Calculated properties

Crystal	System	Theory	Remark	Result
the reaction SiH3N(CH3)2* → SiH2N(CH3)2* + H* on Si-terminated NiSi2(111) precovered with 5.2 CH2CHCH2 per nm²	1.15 nm² cell	harmonic transition-state theory on RPBE//rev-vdW-DF2	the layer has a lower arrangement that the search missed; the surface itself rearranges; the search may have missed a lower arrangement of the layer; the barrier may be too low, as DFT didn't follow the whole path; may be too fast, as any rise to the separated fragments isn't counted	log10 of the reaction probability per collision from the gas (300 °C, if the layer doesn't block it) -28.2
reaction Co(tmeda)Cl2* → CoCl2* + tmeda* on Co/Si-terminated CoSi(100) precovered with 6.4 Cl per nm²	1.56 nm² cell, tmeda: tetramethylethylenediamine	harmonic transition-state theory on rev-vdW-DF2	this method missed its lab check on clean surfaces' barriers; the barrier may be far too high, as the path may not begin at the reactant's lowest pose; any barrier to entering the layer is left out; only an estimate, as no saddle converged; may be too fast, as any rise to the separated fragments isn't counted	log10 of the reaction probability per collision from the gas (300 °C, if the layer doesn't block it) -2.0
reaction CH4* → CH3* + H* on Al-terminated γ-TiAl(110) precovered with 10.2 CH3 per nm²	1.37 nm² cell	harmonic transition-state theory on RPBE//rev-vdW-DF2	the layer has a lower arrangement that the search missed; the surface itself rearranges; counts from the reactant's rearranged layer; may include a further rebuilding of the surface	log10 of the reaction probability per collision from the gas (300 °C, if the layer doesn't block it) -28.9
NH3(ads) → NH2(ads) + H(ads) on MeCp-covered Ru(0001) (1.9 MeCp/nm²)	1.59 nm² cell	harmonic transition-state theory on r2SCAN+rVV10//rev-vdW-DF2	the same calculation in rev-vdW-DF2 missed its lab check on clean surfaces' barriers; any barrier to entering the layer is left out	log10 of the reaction probability per collision from the gas (300 °C, if the layer doesn't block it) -2.8
the reaction CH3CH2I* → C2H5* + I* on Rh(111) precovered with 2.5 Me-amd per nm²	1.57 nm² cell, Me-amd: N,N'-dimethylacetamidinate	harmonic transition-state theory on r2SCAN+rVV10//rev-vdW-DF2	the same calculation in rev-vdW-DF2 missed its lab check on clean surfaces' barriers; any barrier to entering the layer is left out; the slab's lower magnetic state isn't used	log10 of the reaction probability per collision from the gas (300 °C, if the layer doesn't block it) 0.0
the reaction SiH3CH3* → CH3* + SiH3* on Si-terminated tetragonal MoSi2(112) precovered with 6.5 Br per nm²	1.24 nm² cell	harmonic transition-state theory on optB88-vdW//rev-vdW-DF2	the same calculation in rev-vdW-DF2 missed its lab check on clean surfaces' barriers; the layer has a lower arrangement that the search missed; the surface itself rearranges; the layer rearranges into a higher form than its reference, and a lower one may exist	log10 of the reaction probability per collision from the gas (300 °C, if the layer doesn't block it) -23.1
dissociation of adsorbed AlI3 into AlI2* and I* on Al-terminated Al3Ti(110) bearing 3.6 CH3CH(CH3)O per nm²	1.4 nm² cell	harmonic transition-state theory on r2SCAN+rVV10//rev-vdW-DF2	the same calculation in rev-vdW-DF2 missed its lab check on clean surfaces' barriers; the saddle has no imaginary mode on a rigid slab; the layer rearranges into a higher form than its reference, and a lower one may exist; any barrier to entering the layer is left out; may be too fast, as any rise to the separated fragments isn't counted	log10 of the reaction probability per collision from the gas (300 °C, if the layer doesn't block it) 0.0
the reaction H2O* → OH* + H* on Mo(110) precovered with 6.2 I per nm²	1.12 nm² cell	harmonic transition-state theory on rev-vdW-DF2	this method missed its lab check on clean surfaces' barriers; any barrier to entering the layer is left out	log10 of the reaction probability per collision from the gas (300 °C, if the layer doesn't block it) -3.1
loss of H from Ir(acac)(CO)2* to give Ir(CH3C(O)CC(CH3)O)(CO)2* and H* on Ir(211) precovered by O at 7.7 per nm²	1.82 nm² cell, acac: acetylacetonate	harmonic transition-state theory on r2SCAN+rVV10//rev-vdW-DF2	the same calculation in rev-vdW-DF2 missed its lab check on clean surfaces' barriers; may be too fast, as any rise to the separated fragments isn't counted	log10 of the reaction probability per collision from the gas (300 °C, if the layer doesn't block it) 0.0
Al(acac)(CH3)2(ads) → Al(CH3)2(ads) + acac(ads) on Pt(111)	acac: acetylacetonate	harmonic transition-state theory on r2SCAN+rVV10//rev-vdW-DF2	the same calculation in rev-vdW-DF2 missed its lab check on barriers; a reactant or product has no intact minimum; further bonds break past the saddle	log10 of the reaction probability per collision from the gas (300 °C) 0.0
dissociation of adsorbed Si2Cl6 into adsorbed SiCl2SiCl3 and adsorbed Cl on the Si-terminated (111) surface of CoSi2 precovered with 8.1 Cl per nm²	1.12 nm² cell	harmonic transition-state theory on rev-vdW-DF2	this method missed its lab check on clean surfaces' barriers; the saddle has no imaginary mode on a rigid slab; the surface itself rearranges; the layer rearranges into a higher form than its reference, and a lower one may exist; the saddle is mainly another motion than the bond's breaking; may be too fast, as any rise to the separated fragments isn't counted	log10 of the reaction probability per collision from the gas (300 °C, if the layer doesn't block it) -35.5
reaction ScCp3* → Sc(cyclo[CCHCHCHCH])Cp2* + H* on Al/Sc-terminated Al3Sc(111) precovered with 10.3 Sc per nm²	2.03 nm² cell	harmonic transition-state theory on optB88-vdW//rev-vdW-DF2	the same calculation in rev-vdW-DF2 missed its lab check on clean surfaces' barriers; the barrier may be far too high, as the top wasn't joined to the reactant; no saddle, as the path falls straight to the products; may be too fast, as any rise to the separated fragments isn't counted; further bonds break past the saddle	log10 of the reaction probability per collision from the gas (300 °C) 0.0
dissociation of adsorbed SiH2I2 into SiH2I* and I* on Si-terminated NbSi2(10-12) bearing 3.9 N(CH3)2 per nm²	1.53 nm² cell	harmonic transition-state theory on RPBE//rev-vdW-DF2	the layer rearranges into a higher form than its reference, and a lower one may exist; any barrier to entering the layer is left out; only an estimate, as no saddle converged	log10 of the reaction probability per collision from the gas (300 °C, if the layer doesn't block it) -27.1
the reaction AlI3* → AlI2* + I* on Al-terminated Al3Ta(110) precovered with 8.6 CH3O per nm²	1.4 nm² cell	harmonic transition-state theory on rev-vdW-DF2	this method missed its lab check on clean surfaces' barriers; the layer has a lower arrangement that the search missed; the surface itself rearranges; only an estimate, as no saddle converged; may be too fast, as any rise to the separated fragments isn't counted	log10 of the reaction probability per collision from the gas (300 °C, if the layer doesn't block it) -6.9
surface reaction Si2Cl6(a) → 2 SiCl3(a) on Si-terminated TaSi2 (10-12) precovered with 15.7 F per square nanometre	1.53 nm² cell	harmonic transition-state theory on optB88-vdW//rev-vdW-DF2	the same calculation in rev-vdW-DF2 missed its lab check on clean surfaces' barriers; the layer has a lower arrangement that the search missed; the barrier may be far too high, as the path may not begin at the reactant's lowest pose; the surface itself rearranges; counts from the reactant's rearranged layer; the top may be too high, as its layer is in a higher form than the reactant's; the search may have missed a lower arrangement of the layer; may include a further rebuilding of the surface; may be too fast, as any rise to the separated fragments isn't counted; further bonds break past the saddle	log10 of the reaction probability per collision from the gas (300 °C, if the layer doesn't block it) -34.9
dissociation of adsorbed SiCl4 into adsorbed SiCl3 and adsorbed Cl on Ni-terminated δ-Ni2Si(100), axes ordered b < a < c, at a CH2CHCH2 precoverage of 2.9 nm⁻²	1.05 nm² cell	harmonic transition-state theory on RPBE//rev-vdW-DF2	the layer rearranges into a higher form than its reference, and a lower one may exist; may be too fast, as any rise to the separated fragments isn't counted	log10 of the reaction probability per collision from the gas (300 °C, if the layer doesn't block it) -23.3
Al(N(CH3)2)3* → Al(N(CH3)2)2* + N(CH3)2* step on RuAl(100), Al-terminated, with a preadsorbed O layer of 16.1 atoms nm⁻²	1.61 nm² cell	harmonic transition-state theory on optB88-vdW//rev-vdW-DF2	the same calculation in rev-vdW-DF2 missed its lab check on clean surfaces' barriers; the surface itself rearranges; counts from the reactant's rearranged layer; the top may be too high, as its layer is in a higher form than the reactant's; may include a further rebuilding of the surface; any barrier to entering the layer is left out; only an estimate, as no saddle converged; may be too fast, as any rise to the separated fragments isn't counted	log10 of the reaction probability per collision from the gas (300 °C, if the layer doesn't block it) 0.0
reaction Cu(dmap)2* → Cu(CH3N(CH3)CH2C(CH3)O)(dmap)* + H* on Al/Cu-terminated θ-CuAl2(101)	dmap: 1-dimethylamino-2-propoxide	harmonic transition-state theory on RPBE//rev-vdW-DF2	the barrier may be far too high, as the path may not begin at the reactant's lowest pose; it probably has a faster way to split	log10 of the reaction probability per collision from the gas (300 °C) 0.0
reaction SiH2I2* → SiH2I* + I* on Si-terminated MnP-type RhSi(011) (axes b < a < c) precovered with 10.1 F per nm²	1.58 nm² cell	harmonic transition-state theory on rev-vdW-DF2	this method missed its lab check on clean surfaces' barriers; the layer has a lower arrangement that the search missed; the barrier may be too high, as the path starts above the reactants' lowest state; the surface itself rearranges; counts from the reactant's rearranged layer; the top may be too high, as its layer is in a higher form than the reactant's; may include a further rebuilding of the surface	log10 of the reaction probability per collision from the gas (300 °C, if the layer doesn't block it) -21.5
the reaction Ni(iPr-dad)2* → Ni(CH3CH(CH3)NCHCHNC(CH3)CH3)(iPr-dad)* + H* on Ni/Si-terminated NiSi(111) precovered with 0.6 iPr-dad per nm²	1.54 nm² cell, iPr-dad: 1,4-diisopropyl-1,4-diazabutadiene	harmonic transition-state theory on RPBE//rev-vdW-DF2	any barrier to entering the layer is left out; may be too fast, as any rise to the separated fragments isn't counted	log10 of the reaction probability per collision from the gas (300 °C, if the layer doesn't block it) -26.5